DFT results

Q: What does r²SCAN on HSE06 geometries give for the vacancy-Ga pair (V_{N}–Ga_{Al}) in 2H-AlN (charge +2, spin 1/2, about Cs symmetry, nucleus: Al with 4 N at 1.87 to 1.91 Å, 3.02 Å from the atom with the most spin, mean of 2 alike) (remark: rough, as it's sensitive to the k-mesh; the isotropic part lacks core polarization)?
A: The isotropic ²⁷Al hyperfine coupling a is 9.86 MHz and the axial ²⁷Al hyperfine coupling b (A∥ = a + 2b) is 0.75 MHz.